Computed values

fcc Ir Σ3(112)[1-10] symmetric tilt GB with N solute, solute coverage of 1.38 nm⁻² by r2SCAN meta-GGA (remark: this method missed its lab check) -> lowest segregation energy E_seg,min with respect to the most stable solute site in bulk Ir (negative if bound) -0.65 eV